{"compound": "SrSnSeTe", "space_group": "Pmm2", "method": "SevenNet-0 (machine-learned potential)", "E_f [eV atom⁻¹]": -1.1}
{"compound": "Nb2MoO8", "space_group": "P1", "method": "DFT (r2SCAN)", "E_f [eV atom⁻¹]": -2.6}
{"compound": "LaSc2NC2", "space_group": "P-3m1", "method": "RPA@r2SCAN", "remark": "doubtful: it includes the strain energy of another functional's geometry", "E_f [eV atom⁻¹]": -0.5}
{"compound": "Na4HgP2", "space_group": "R-3m", "method": "DFT (r2SCAN)", "E_f [eV atom⁻¹]": -0.5}
{"compound": "V5Mo3", "space_group": "P4/mmm", "method": "MACE-MPA-0 (machine-learned potential)", "E_f [eV atom⁻¹]": -0.1}
{"compound": "CdSc2InN", "space_group": "P4/mmm", "method": "rev-vdW-DF2", "E_f [eV atom⁻¹]": -0.7}
{"compound": "silver selenogallate (AgGaSe2)", "space_group": "P42/m", "method": "r2SCAN+D3(BJ)+SOC", "E_f [eV atom⁻¹]": -0.4, "observed": "AgGaSe2 (I-42d): formation enthalpy -239.4 kJ/mol (298 K, EMF)"}
{"compound": "Ga3B2NAs4", "space_group": "R3m", "method": "PET-MAD-S 1.6 (machine-learned potential)", "E_f [eV atom⁻¹]": -0.1}
{"compound": "Y2LaGaN", "space_group": "P4/mmm", "method": "DFT (PBEsol)", "E_f [eV atom⁻¹]": -1.0}
{"compound": "Na3AuI2", "space_group": "I4/mmm", "method": "PET-MAD-S 1.6 (machine-learned potential)", "E_f [eV atom⁻¹]": -1.1}
{"compound": "CsNS3", "space_group": "R3m", "method": "hybrid DFT (HSE06)", "E_f [eV atom⁻¹]": 0.0}
{"compound": "Cs3KAu2Bi2", "space_group": "Pm", "method": "AM05", "E_f [eV atom⁻¹]": -0.4}